First-principles data

Mg5ZnO6 (C2/m) / DFT (PBE) / average distance d<sub>avg</sub> from Mg to the 6 nearest atoms 2.128 Å
ordered Mg<sub>0.5</sub>Zn<sub>0.5</sub>GeO<sub>3</sub> (C2/c, No. 15) / DFT (PBEsol) / average distance d<sub>avg</sub> from Mg to the 6 nearest atoms 2.086 Å / average distance d<sub>avg</sub> from Zn to the 6 nearest atoms 2.138 Å